Simulation summary

Formula; Space group; Case; Theory; Result
tetragonal NbRu3(1 0 0); I4/mmm, no. 139; t_film = 7.7 Å; HSE03; workfunction 4.3 eV
Mg5Ag2Zn; Pbam; Ga substituting for Zn, 1 in 4; DFT (r2SCAN); "a 5.871 Å; b lattice parameter 11.18 Å; c 4.611 Å; avg. dopant–NN distance (8 neighbors) 2.829 Å; ΔV_atom/V_atom 0.343 %"
monoclinic Ba2Cu2O3(1 0 0); C2/m, no. 12; t_film = 12.9 Å; hybrid DFT (HSE06); valence band maximum below the vacuum level 4.4 eV
cubic Sr2RuH6(1 1 0); Fm-3m, no. 225; t_film = 8.0 Å; TPSS; calculated energy band gap 2.0 eV